When Sn3Se4 [Pbam, orthorhombic] is calculated with r2SCAN, the volume per atom is 30.8 Å^3/atom.

When the (001) face of Sr2Cu(PO4)2 [C2/m, monoclinic] is calculated with r2SCAN, the surface energy σ is 0.43 J m⁻².